Computed values

Q: What does PBE0-D3(BJ)//ωB97X-D3(BJ) give for the gas-phase abstraction Ir(EtCp)(chd) + OH → Ir(cyclo[C(CHCH3)CHCHCHCH])(chd) + H2O (chd: 1,3-cyclohexadiene) (remark: the same calculation in ωB97M-V missed its lab check on transition metals' reaction enthalpies)?
A: The molar reaction enthalpy ΔrH at T = 298 K is -119.1 kJ/mol.

Q: What does DFT-HSE06 give for an adatom of Ni on free-standing monolayer 1T-SnS2 (remark: not checked against measurements)?
A: The binding energy of the free neutral atom to the sheet (positive if bound) is 3.04 eV.

Task: estimate the DFT-HSE06 result for the point defect Fe_Al in alpha-aluminium oxide (charge +2, spin 3/2, about C3 symmetry, nucleus: O with 4 Al at 1.84 to 2.00 Å, 3.51 Å from the atom with the most spin, mean of 3 alike).
Answer: smallest-magnitude principal value of the ¹⁷O hyperfine tensor -0.17 MHz, intermediate-magnitude principal value of the ¹⁷O hyperfine tensor -0.23 MHz, principal component of A(¹⁷O) with the largest absolute value -1.73 MHz and core contribution to the ¹⁷O Fermi contact term 0.27 MHz

Q: What does DFT-HSE06 give for a-Al2O3/a-InGaZn4O7 interface with a nearby oxygen vacancy (interface 2, depth 3.0 Å into a-Al2O3, 3 aluminum neighbors) (remark: one site in one model; one charge is only metastable; includes a wider rearrangement of the stack; not converged with the cell's size; a lower structure may be missing; this method missed its lab check; includes rebonding)?
A: The vertical defect level above the valence band edge of amorphous InGaZn4O7, charge state +1 to +2 is 0.56 eV, the lattice relaxation energy following the vertical +1 → +2 transition is 3.34 eV and the configuration-coordinate difference ΔQ between the +2 and +1 charge states is 16.0 amu^½ Å.

Task: estimate the optB88-vdW//rev-vdW-DF2 result for CH2CHCHCHO on Ru(0001) (remark: the same calculation in rev-vdW-DF2 missed its lab check).
Answer: formation energy w.r.t. CH4(g) + H2O(g) + H2(g) 2.85 eV

Task: estimate the DFT-PBEsol result for substitutional Si on the Cu site at the 1/2⟨110⟩ edge dislocation in copper (Cu) (No. 225) (Burgers vector b = 1/2⟨110⟩, ξ = ⟨112⟩, glide on (111), linear defect density of 1 per 8.7 Å).
Answer: distance between Si and its closest neighboring atom in the bulk 2.51 Å and Löwdin atomic charge on Si (bulk) -1.04 e

Task: estimate the HSE06 on r²SCAN geometries result for an O atom (bonded to 2 In and 1 Zn at 1.85 to 2.10 Å) in amorphous InGaZnO4 (cooled at 3 K/ps) (defect-free, quenched sample 5) (remark: such values missed their lab check; a learned potential made the glass).
Answer: ¹⁷O NMR quadrupolar coupling parameter C_Q 4.57 MHz

Task: estimate the r²SCAN + Boltzmann transport with a constant mean free path result for Ag3Ca5 (No. 140) (crystal structure from r2SCAN) (remark: this method missed its lab check).
Answer: ordinary low-field Hall coefficient RH for B ∥ a at 295 K (negative for electrons) -7.64 ×10⁻¹⁰ m³/C, low-field ordinary Hall coefficient RH at 295 K for B ∥ c -0.189 ×10⁻¹⁰ m³/C and 295 K ordinary Hall coeff. (low field, avg. over directions, − for electrons, + for holes) -5.16 ×10⁻¹⁰ m³/C

Task: estimate the DFT-r2SCAN result for Au-vacancy-assisted migration of Au-site Co in gold (Au) (No. 225) (path: the lowest for long-range travel) (remark: a rival form or path lies close; the same calculation in PBEsol missed its lab check).
Answer: lowest principal component of the activation elastic dipole tensor, transition state minus the orientation average of the ground state (positive if the crystal expands) 1.4 eV, intermediate principal component of the activation elastic dipole, saddle point minus orientation-averaged ground state (positive if it expands the crystal) 2.0 eV and largest principal value of the saddle-point elastic dipole tensor relative to the orientationally averaged ground-state dipole tensor (positive for lattice expansion) 5.7 eV

Task: estimate the r²SCAN+rVV10 result for a 4-atom Ir cluster on bare β-Si3N4(0001) (unreacted with the surface) (remark: this method missed its lab check; its magnetic state differs between methods; the surface is metastable, as it has a lower form).
Answer: energy of the heaped or upright form less the flat-lying form 0.01 eV

Task: estimate the HSE06 ΔSCF result for an O atom (bonded to 1 Si at 1.64 Å and 2 Hf at 2.15 to 2.19 Å; 2.4 Å from the defect's centre; 0.2 Å into the amorphous SiO2 from the interface) at an O vacancy (charge -1; spin moment 1 μB; 0.5 Å into the monoclinic HfO2 from the interface) in a stack of m-HfO2(001) on a-SiO2 (remark: atoms' shifts narrowly missed their lab check; one small model of the interface; the mean of any spin-split line).
Answer: defect-induced shift in the O 1s binding energy of the same atom -0.49 eV

Task: estimate the DFT-r2SCAN result for an O atom (neighbours Zn at 1.99 Å (which has 4 O), In at 2.13 Å (5 O), In at 2.19 Å (7 O), In at 2.37 Å (5 O); 2.57 Å from the defect) at an O vacancy holding two H (charge 0; as two H on metals; the missing O was bonded to 4 In; nearest metals In at 2.1 Å, In at 2.2 Å, In at 2.7 Å, In at 3.0 Å and In at 3.5 Å) in In-Zn-O in the amorphous phase (In:Zn at. ratio 2:1) (remark: such values missed their lab check; a learned potential made the glass; the structure isn't a minimum in HSE06).
Answer: ¹⁷O NMR quadrupolar coupling parameter C_Q -1.77 MHz and asymmetry parameter of the nuclear quadrupole interaction 0.19